Calculated properties

CdHg6ZnSe8 (space group P-42m, tetragonal), neutral Hg vacancy (site 3 of 3), 32-atom cell, from the pure elements by SG4 (remark: doubtful: it includes the strain energy of another functional's geometry) -> formation enthalpy 2.19 eV
Cd5Zn3Se8 (space group P3m1), neutral Zn interstitial, 48-atom cell, from the pure elements by SevenNet-l3i5 (machine-learned potential) -> formation enthalpy 1.28 eV